First-principles data

- ZrNbSb (Pnma), neutral Nb vacancy, 24-atom cell: SOGGA11 D(E) averaged from about 0.4 eV below to about 0.4 eV above E_F 0.524 states/eV per atom
- Rh4NiZnIn2 (P4/mmm): HISS D(E) averaged from about 0.4 eV below to about 0.4 eV above E_F 0.226 states/eV per atom, spin polarisation of the electronic states near the Fermi level -18.86 %, highest spin moment of any atom 1.460 Bohr magnetons
- Mn2CoGe (F-43m), Re substituting for Ge, 1 in 8: PBEsol (remark: doubtful) D(E) averaged from about 0.4 eV below to about 0.4 eV above E_F 0.755 states/eV per atom, spin polarisation of the electronic states near the Fermi level 53.48 %, net spin magnetization integrated over the cell 26.94 Bohr magnetons, highest spin moment of any atom 3.068 Bohr magnetons
- Y3Pt4Ge4 (C2/m), point defect Y_i^0, 33-atom simulation cell: r2SCAN+D3(BJ)-ATM D(E) averaged from about 0.4 eV below to about 0.4 eV above E_F 0.351 states/eV per atom
- TiFeCoGa (F-43m), point defect Fe_Co^0, 32-atom simulation cell: LDA D(E) averaged from about 0.4 eV below to about 0.4 eV above E_F 0.661 states/eV per atom
- Y3ZrRh4 (P4/mmm): mBEEF D(E) averaged from about 0.4 eV below to about 0.4 eV above E_F 0.547 states/eV per atom
- Mg5Ag4Cu (P4/mmm), point defect Zn_Ag (8-fold site), on 1 of 16 sublattice sites: r2SCAN+rVV10 D(E) averaged from about 0.4 eV below to about 0.4 eV above E_F 0.258 states/eV per atom
- Mn2Al3Si2 (Cm), point defect Si_i^0, 35-atom simulation cell: LDA (remark: doubtful: a label or description may not fit the structure that was computed) D(E) averaged from about 0.4 eV below to about 0.4 eV above E_F 0.345 states/eV per atom, net spin magnetization integrated over the cell 0.000 Bohr magnetons, highest spin moment of any atom 0.000 Bohr magnetons
- MgLa2Ni4Sb3 (P-4m2), point defect V_La^0, 30-atom simulation cell: LDA D(E) averaged from about 0.4 eV below to about 0.4 eV above E_F 0.621 states/eV per atom
- NiV2Se4 (P-1): r2SCAN (remark: doubtful: the average over energy may be far from the value at the Fermi level itself, and can even change the other way) D(E) averaged from about 0.4 eV below to about 0.4 eV above E_F 0.713 states/eV per atom
- CuO (P4_2/mmc), point defect Sn_Cu, on 1 of 16 sublattice sites: PBEsol D(E) averaged from about 0.4 eV below to about 0.4 eV above E_F 0.575 states/eV per atom
- HfTi2C2N (P3m1): rev-vdW-DF2 D(E) averaged from about 0.4 eV below to about 0.4 eV above E_F 0.222 states/eV per atom